Calculated properties

orthorhombic CoCaB4 in No. 65 by DFT-PBEsol → mass density 4.31 g/cm³, Fermi-level density of states 0.21 per eV per atom
hexagonal Rh2Tc in No. 187 by DFT-PBEsol → mass density 12.30 g/cm³, Fermi-level density of states 0.97 per eV per atom
orthorhombic CaGeO4H2 in No. 43 by DFT-r2SCAN → mass density 3.57 g/cm³, E_compound − E_competing phases 3 meV atom⁻¹, energy of cohesion 4.72 eV atom⁻¹
tetragonal ReZrSc in No. 107 by r2SCAN+rVV10 → mass density 8.78 g/cm³, energy of cohesion 6.17 eV atom⁻¹, Fermi-level density of states 0.406 per eV per atom
SrMg5Sb2As2 in P-3m1 by DFT-r2SCAN → mass density 3.91 g/cm³, E_compound − E_competing phases 45 meV atom⁻¹, energy of cohesion 2.94 eV atom⁻¹
CsEuCl3 in Pm-3m by r2SCAN+rVV10 → mass density 3.74 g/cm³, E_compound − E_competing phases 17 meV atom⁻¹, energy of cohesion 4.04 eV atom⁻¹
Ta3WH4 in P2/m by DFT-r2SCAN → mass density 15.26 g/cm³, E_compound − E_competing phases 108 meV atom⁻¹, energy of cohesion 5.21 eV atom⁻¹, Fermi-level density of states 0.30 per eV per atom
ThP2 in I4mm by DFT-r2SCAN → mass density 7.23 g/cm³, energy of cohesion 5.49 eV atom⁻¹, Fermi-level density of states 0.362 per eV per atom
tetragonal ThAuN in No. 129 by DFT-r2SCAN → mass density 11.82 g/cm³, E_compound − E_competing phases 10 meV atom⁻¹, energy of cohesion 6.13 eV atom⁻¹, Fermi-level density of states 0.21 per eV per atom
ilmenite CdTiO3 in R-3 by DFT-r2SCAN → mass density 5.85 g/cm³, E_compound − E_competing phases -27 meV atom⁻¹, energy of cohesion 5.40 eV atom⁻¹ [measured: density = 5.8 g/cm³ (ilmenite)]
cotunnite-type strontium chloride in No. 62 by r2SCAN+rVV10 → mass density 3.47 g/cm³, E_compound − E_competing phases -278 meV atom⁻¹, energy of cohesion 4.45 eV atom⁻¹ [measured: SrCl2 (Fm-3m): cohesive energy = 4.23 eV per atom (heats of formation); SrCl2 (cubic, Fm-3m): density = 3.05 g/cm³]
tetragonal Ni2BaP4 in No. 139 by r2SCAN+rVV10 → mass density 5.17 g/cm³, E_compound − E_competing phases -19 meV atom⁻¹, energy of cohesion 4.52 eV atom⁻¹, Fermi-level density of states 0.36 per eV per atom
tetragonal Ni6SbTe2 in No. 107 by DFT-r2SCAN → mass density 8.89 g/cm³, E_compound − E_competing phases 36 meV atom⁻¹, energy of cohesion 4.02 eV atom⁻¹, Fermi-level density of states 0.63 per eV per atom
WReTe2 in P-4m2 by r2SCAN+rVV10 → mass density 10.38 g/cm³, E_compound − E_competing phases 478 meV atom⁻¹, energy of cohesion 5.00 eV atom⁻¹, Fermi-level density of states 0.52 per eV per atom
Na2PbSCl2 in I4/mmm by DFT-r2SCAN → mass density 4.02 g/cm³, E_compound − E_competing phases 61 meV atom⁻¹, energy of cohesion 3.31 eV atom⁻¹
orthorhombic ordered ZrGa0.5Al2.5 in No. 71 by DFT-r2SCAN → mass density 4.69 g/cm³, E_compound − E_competing phases 0 meV atom⁻¹, energy of cohesion 4.56 eV atom⁻¹, Fermi-level density of states 0.24 per eV per atom
rhombohedral WAl2O6 in No. 146 by r2SCAN+rVV10 → mass density 6.07 g/cm³, energy of cohesion 6.46 eV atom⁻¹
rhombohedral Ti3Mg2B2O4 in No. 166 by DFT-r2SCAN → mass density 4.51 g/cm³, E_compound − E_competing phases 94 meV atom⁻¹, energy of cohesion 6.06 eV atom⁻¹, Fermi-level density of states 0.22 per eV per atom
hexagonal CdMgCa in No. 187 by DFT-r2SCAN → mass density 3.62 g/cm³, energy of cohesion 1.84 eV atom⁻¹, Fermi-level density of states 0.699 per eV per atom
tetragonal GaLaN2 in No. 122 by r2SCAN+rVV10 → mass density 6.86 g/cm³, E_compound − E_competing phases 146 meV atom⁻¹, energy of cohesion 5.25 eV atom⁻¹
hexagonal Bi3Zr5Sb in No. 193 by DFT-r2SCAN → mass density 9.49 g/cm³, E_compound − E_competing phases 59 meV atom⁻¹, energy of cohesion 4.71 eV atom⁻¹, Fermi-level density of states 0.73 per eV per atom
Cs2GeO3 in C2/m by r2SCAN+rVV10 → mass density 4.95 g/cm³, E_compound − E_competing phases -14 meV atom⁻¹, energy of cohesion 4.31 eV atom⁻¹
hexagonal Ir3Tc in No. 194 by DFT-r2SCAN → mass density 19.81 g/cm³, E_compound − E_competing phases 24 meV atom⁻¹, energy of cohesion 7.08 eV atom⁻¹, Fermi-level density of states 0.90 per eV per atom
monoclinic rubidium tribromide (RbBr3) in No. 12 by r2SCAN+rVV10 → mass density 3.77 g/cm³, energy of cohesion 2.32 eV atom⁻¹